{"compound": "second transition state in the aqueous cleavage of the Si-N bond of Si(NH2)3-NHSi(NH2)3 (a cluster model of silicon nitride) by water", "system": "3 further explicit waters, in pure water, associative path; at this point: 2 H transfers", "method": "B3LYP-D4/C-PCM", "Si-N distance (bond to the leaving group) [Å]": 1.910, "magnitude of the imaginary frequency [cm-1]": 892}